Computed values

Compound, Symmetry, Case, Functional, Remark, Result, experimental value
NaBaLaBr6, P3, -0.5% biaxial strain in the (0001) plane, r2SCAN, doubtful, directionally averaged hole effective mass (harmonic mean) 0.905 m_e, -
Ti5Pt4NiGe5, R3m, -, HSE06, -, calculated Eg (direct) 1.691 eV, -
PO2, P2_1/c, -, HSE06+D3(BJ), -, calculated band-gap energy 6.30 eV, -
SrCd2As2, P-3m1, -, WC, doubtful: the gap is so narrow that the bands may be crossed or inverted, calculated Eg (direct) 0.042 eV, -
rock salt GaAs, -, -, PET-MAD-S 1.6 (machine-learned potential), -, GH 35.39 GPa; Hill Young's modulus EH 92.79 GPa; elastic constant C11 166.2 GPa; elastic constant C12 39.68 GPa; elastic constant C44 23.49 GPa; Poisson's ratio (Hill) 0.311, "GaAs (F-43m): Young's modulus 119 GPa (single crystal), Poisson's ratio 0.24; GaAs (phase not stated): shear modulus 46.6 GPa (isotropic average)"
Ga2B2N3Sb, R3m, -, r2SCAN+rVV10, -, "near-Fermi-level density of states (DOS, window half-width ≈ 0.2 eV) 0.098 states/eV per atom", -
CrMoMn2Rh12, I4/mmm, -, PBEsol+DMFT, -, long-time d-shell moment in the paramagnet (maximum over sites) 3.664 μ_B; maximum equal-time d-shell moment 3.825 μ_B, -
Ti2MnIn, P4/mmm, at 4 gigapascals, r2SCAN, -, unit cell dimension a 3.062 Å; unit-cell parameter c 6.623 Å; crystal density 7.101 g/cm3; mean nearest-neighbour distance 2.649 Å; minimum first-shell distance around Ti 2.562 Å; maximum distance from Ti to its first-shell neighbors 3.062 Å, -
MgAg2Mn2O6, R-3, -, r2SCAN, -, directionally averaged hole effective mass (harmonic mean) 1.950 m_e; largest local spin magnetic moment μ_spin 2.891 μ_B, -
γ-Mg2SiO4, -, -, LDA, -, calculated Eg (direct) 5.253 eV, "Mg2SiO4 (forsterite, Pnma): optical gap 7.5 eV (single crystal, onset of absorption, possibly excitonic, band gap may be higher, optical transmission)"
L10 TiAl, -, -, PBEsol, -, "near-Fermi-level density of states (DOS, window half-width ≈ 0.2 eV) 0.912 states/eV per atom; avg. Fermi velocity vF 3.687 10⁵ m/s; GH 70.95 GPa; Hill Young's modulus EH 177.9 GPa; elastic constant C11 204.6 GPa; elastic constant C12 67.43 GPa", "TiAl (L1_0 (gamma), P4/mmm): Young's modulus 174.1 GPa (polycrystal, 298 K, single-phase, composition off-stoichiometric, electropolished, tensile test); TiAl (γ, P4/mmm): shear modulus 70.1 GPa"
Y3PtCd2, P-3m1, -, SevenNet-0 (machine-learned potential), without LO-TO splitting, highest phonon wavenumber at q = 0 (without LO–TO splitting) 137 1/cm, -
CaLaPd2Si4, Amm2, -, PET-OMat-S (machine-learned potential), without LO-TO splitting, highest phonon wavenumber at q = 0 (without LO–TO splitting) 366 1/cm, -
LaAu2ZnPb, P4/nmm, -, r2SCAN, -, enthalpy of formation -0.57 eV per atom, -
ordered Mg0.25Hg0.75S, C2/m, -, HSE06, -, average distance from the S site to the atoms in its nearest-neighbour shell 2.776 Å, -
Nb5Zn, P4/mmm, at the lattice parameters of Zr5Zn, PBEsol, "doubtful: a control may not isolate what it is meant to, or may not be quite as described", "near-Fermi-level density of states (DOS, window half-width ≈ 0.2 eV) 1.465 states/eV per atom", -